Q: What does LAK give for Pb$_{2}$MgS$_{2}$Se (P3m1, trigonal) (constrained to the Pb$_{2}$CdS$_{2}$Se lattice)?
A: The calculated direct gap E$_{g}$,dir is 1.584 eV.